Computed values

Si(001)-2x1 with a chemisorbed Cl layer, band of the antisymmetric Si-Cl stretch of Cl bonded to Si (2 modes per cell) at the reacting site after the step SiCl2(g) + Cl* → SiCl3* (at a surface Si atom), 2.4 nm² cell / r²SCAN+rVV10 (remark: not checked against measurements; this method's intensities are noisy on Si and Ge, and weak ones by twofold or more; the product may have lower forms) / out-of-plane IR intensity per cell: 31 km/mol
α-cristobalite SiO₂(101) surface with 4.9 single silanol groups per nm², band of the bend of OH bonded to Hf and Si (one mode per cell) at the reacting site after the step O-H* + HfBr4 → O-HfBr3* + HBr, 1.6 nm² cell / DFT-PBEsol (remark: not checked against measurements; the product may have lower forms) / out-of-plane IR intensity per cell: 110 km/mol
β-Si₃N₄(0001) surface terminated with 6.0 NH₂ and 6.0 NH per nm², band of the wag of NH2 bonded to Si (3 modes per cell), 1.5 nm² cell / r²SCAN+rVV10 (remark: not checked against measurements; less sure, as it couples to atoms that were held) / out-of-plane IR intensity per cell: 4.4 km/mol